Compound & Space group & Theory & Result \\
\hline
SrScPt$_{2}$ & R$\bar{3}$m & DFT (r2SCAN) & field gradient Vzz (Sr) -3.55 ×10²¹ V/m²; field gradient's asymmetry (Sr) 0.00; quadrupole coupling size (Sr) 26.2 MHz; highest NQR line (Sr) 4.36 MHz; field gradient Vzz (Sc) 6.64 ×10²¹ V/m²; field gradient's asymmetry (Sc) 0.00 \\
RuPtCuSi & F$\bar{4}$3m & DFT (r2SCAN) & unscreened plasma energy of free electrons 5.61 eV; lowest plasmon 20.09 eV; sunlight absorbed by an opaque piece 44 %; daylight through a 10 nm film 29 %; mean interband ε2 from 800 to 2500 nm 21 \\
CaNiO3 & I4/mcm & r2SCAN+U & spin polarisation at Fermi level 100 % \\
ZrNbCu$_{2}$Sn$_{4}$ & P4mm & DFT (r2SCAN) & colour CIELAB (L*) 79; colour CIELAB (a*) -2; colour CIELAB (b*) 3; colour CIELAB (C*) 4 \\